Within GW (G₀W₀@PBE), Si [C2/m, no. 12] is found to have a calculated minimum direct energy gap of 1.042 eV. Experiment gives Si (phase not stated) a smallest direct gap of 3.4 eV (4.2 K, at the Γ point).